We ran PET-OMAD, Reuss's bound at 300 K, on a structure that the potential relaxed and DFT didn't on In3SbTe2 (P-3m1) and found that its MLFF Reuss bound on the bulk modulus at T = 300 K is 41 GPa.